Ga3Al2As3Sb2 (I-4m2), at 6 GPa by CHGNet 0.3.0+D3(BJ) (machine-learned potential) (remark: doubtful: it relaxed to a cell whose proportions differ from the given one's by over 8%; without LO-TO splitting) -> highest-frequency Γ mode without LO–TO splitting 333 cm-1
CoAgRu2 (No. 191) by MACE-MPA-0 (machine-learned potential) (remark: without LO-TO splitting) -> highest-frequency Γ mode without LO–TO splitting 309 cm-1